First-principles data

InBiSb2Te6 (No. 6), nanosheet, layer count 1 by r2SCAN+rVV10 (remark: doubtful: it includes the strain energy of another functional's geometry) => formation energy from the elements -0.17 eV atom⁻¹
SnAu3Mg2Sr3 (No. 38) by r2SCAN+SOC (remark: doubtful: it includes the strain energy of another functional's geometry) => formation energy from the elements -0.69 eV atom⁻¹
AlGa3As2Sb2 (No. 38) by r2SCAN+D3(BJ)-ATM => formation energy from the elements -0.31 eV atom⁻¹
Ni3CoFe6 (No. 99) by r2SCAN meta-GGA => formation energy from the elements -0.05 eV atom⁻¹
GeScBiTe4 (No. 119) by vdW-DF3-opt1 => formation energy from the elements -0.41 eV atom⁻¹
In2Ni4Ti3ZrSb2 (No. 5) by r2SCAN meta-GGA => formation energy from the elements -0.58 eV atom⁻¹
ScTiCu4Al2 (I41/amd) by SG4 (remark: doubtful: it includes the strain energy of another functional's geometry) => formation energy from the elements -0.37 eV atom⁻¹
Cu2Pd6Ge (No. 12) by r2SCAN+SOC => formation energy from the elements -0.22 eV atom⁻¹
IrCo11 (P-6m2) by DFT (PBEsol) => formation energy from the elements 0.05 eV atom⁻¹
GaZrHf3Si (No. 5) by r2SCAN+SOC => formation energy from the elements -0.64 eV atom⁻¹
Ir6Mo5Ta (No. 25) by r2SCAN meta-GGA => formation energy from the elements -0.39 eV atom⁻¹
Hf2Zr2Ni3As8 (P-4m2) by BEEF-vdW (remark: doubtful: it includes the strain energy of another functional's geometry) => formation energy from the elements -0.66 eV atom⁻¹
Mo2Si3C5 (No. 44) by DFT (PBEsol) => formation energy from the elements 0.32 eV atom⁻¹
Sn2CuAu (No. 164) by PET-OMAD-S (machine-learned potential) => formation energy from the elements -0.14 eV atom⁻¹
Al2Cu2Ag (No. 127) by PET-MAD-S 1.6 (machine-learned potential) => formation energy from the elements -0.09 eV atom⁻¹
CsTlCu2Cl4 (I222) by vdW-DF2 (remark: doubtful: it includes the strain energy of another functional's geometry) => formation energy from the elements -1.28 eV atom⁻¹